Simulation summary

A boron-on-silicon substitution in grossular (Al$_{2}$Ca$_{3}$Si$_{3}$O$_{12}$) was studied in r2SCAN with HSE06 band edges (remark: further charges may be stable), where its emission FWHM at 300 K for electron capture in charge state 0 equals 0.85 eV.
Within r2SCAN with HSE06 band edges, H vacancy in Sr2MgH6 (P-3m1) is found to have an emission FWHM at 300 K for hole capture in charge state 0 of 0.69 eV.